Computed values

compound & symmetry & system & functional & remark & result \\
\hline
Cu₂HgGeSe₂Te₂ & Fmm2 & (010) in-plane biaxial strain of -1.6% & LDA & - & average DOS within approximately ±0.2 eV of the Fermi level 0.082 states/eV per atom; E(ε) − E(0) 4.301 meV atom⁻¹; mean in-plane stress σ∥ (positive = tensile) -1.762 GPa \\
TiCo2Ga & Fm-3m & +4.5% biaxial strain in the (001) plane & r²SCAN+SOC & - & average DOS within approximately ±0.2 eV of the Fermi level 0.380 states/eV per atom; largest atomic spin magnetic moment 0.814 Bohr magnetons; maximum absolute m_orb over all atomic sites 0.025 Bohr magnetons \\
TaRu3 & P63/mmc & - & r2SCAN & - & average DOS within approximately ±0.2 eV of the Fermi level 1.135 states/eV per atom \\
ScNi4In & F-43m & - & SCAN & - & average DOS within approximately ±0.2 eV of the Fermi level 0.719 states/eV per atom \\
NbCuSn & P63/mmc & - & WC & - & average DOS within approximately ±0.2 eV of the Fermi level 0.927 states/eV per atom \\
ZrZnAl₂ & P4/mmm & at the lattice parameters of ZrAuAl₂ & LDA (VWN) & - & average DOS within approximately ±0.2 eV of the Fermi level 0.260 states/eV per atom \\
Hf2MoIn & P4/mmm & at 6 GPa & r2SCAN & - & average DOS within approximately ±0.2 eV of the Fermi level 0.496 states/eV per atom; mean Fermi velocity ⟨vF⟩ 4.586 10⁵ m/s \\
Zr₃HfCN₃ & Amm2 & at the lattice parameters of Zr₃NbCN₃ & HSE12s+SOC & doubtful: the k-mesh, or the interpolation on it, may be too coarse & average DOS within approximately ±0.2 eV of the Fermi level 0.243 states/eV per atom \\
Rh2ZnIn & P4/mmm & +1% biaxial strain in the (110) plane & r2SCAN & - & average DOS within approximately ±0.2 eV of the Fermi level 0.319 states/eV per atom; mean Fermi velocity ⟨vF⟩ 6.281 10⁵ m/s; E(ε) − E(0) 2.958 meV atom⁻¹; mean in-plane stress σ∥ (positive = tensile) 3.105 GPa \\
Hf₂V₃Pt & R-3m & under uniaxial strain of +1.5% in the [0001] direction, other dimensions fixed & HSEsol+SOC & - & average DOS within approximately ±0.2 eV of the Fermi level 0.575 states/eV per atom; E(ε) − E(0) 3.801 meV atom⁻¹; σ (uniaxial, tension positive) 5.187 GPa \\
SnSTe & P6₃mc & under uniaxial strain of +2% in the [1-100] direction & rVV10 & - & average DOS within approximately ±0.2 eV of the Fermi level 0.393 states/eV per atom; E(ε) − E(0) 0.479 meV atom⁻¹; σ (uniaxial, tension positive) 0.436 GPa \\
NbCuAl & P4/nmm & - & AM05 & - & average DOS within approximately ±0.2 eV of the Fermi level 0.561 states/eV per atom \\
Nd2Ni2GeSi & P-6m2 & - & PBEsol+U & - & average DOS within approximately ±0.2 eV of the Fermi level 0.979 states/eV per atom; spin polarisation in the vicinity of the Fermi level -11.22 %; largest atomic spin magnetic moment 3.027 Bohr magnetons \\
GaSbNP & P3m1 & - & AM05 & - & average DOS within approximately ±0.2 eV of the Fermi level 0.350 states/eV per atom \\
Ti₂Zr₃WC₃ & P3m1 & at the lattice parameters of Ti₂Ta₃WC₃ & r2SCAN & - & average DOS within approximately ±0.2 eV of the Fermi level 0.779 states/eV per atom \\
In2CoSn & P63/mmc & - & r²SCAN+SOC & - & average DOS within approximately ±0.2 eV of the Fermi level 0.448 states/eV per atom; largest atomic spin magnetic moment 1.228 Bohr magnetons; maximum absolute m_orb over all atomic sites 0.069 Bohr magnetons \\
ScCu₅ & P6/mmm & - & r²SCAN+rVV10 & - & average DOS within approximately ±0.2 eV of the Fermi level 0.550 states/eV per atom \\
HfZrTi₂As₂ & I4mm & at p = 2.5 GPa & r2SCAN & - & average DOS within approximately ±0.2 eV of the Fermi level 0.462 states/eV per atom \\
TiTaNbAl & F-43m & - & AM05 & - & average DOS within approximately ±0.2 eV of the Fermi level 0.872 states/eV per atom; mean Fermi velocity ⟨vF⟩ 2.992 10⁵ m/s \\
Sn4SiGe3 & R3m & - & r2SCAN & - & average DOS within approximately ±0.2 eV of the Fermi level 0.095 states/eV per atom \\
Nb₂VZn & P4/mmm & - & HSE06 & - & average DOS within approximately ±0.2 eV of the Fermi level 0.622 states/eV per atom; mean Fermi velocity ⟨vF⟩ 4.471 10⁵ m/s \\
MgCo2In & Fm-3m & - & r2SCAN & - & average DOS within approximately ±0.2 eV of the Fermi level 0.540 states/eV per atom; mean Fermi velocity ⟨vF⟩ 4.335 10⁵ m/s \\
barium disilicide & P6/mmm & under uniaxial strain of +1% in the [11-20] direction, other dimensions fixed & AM05 & - & average DOS within approximately ±0.2 eV of the Fermi level 0.594 states/eV per atom; mean Fermi velocity ⟨vF⟩ 5.492 10⁵ m/s; E(ε) − E(0) 0.675 meV atom⁻¹; σ (uniaxial, tension positive) 0.683 GPa \\
Ti₄ZnC₂Sb & P-6m2 & at the lattice parameters of Ti₄AuC₂Sb & vdW-DF-cx & - & average DOS within approximately ±0.2 eV of the Fermi level 0.536 states/eV per atom \\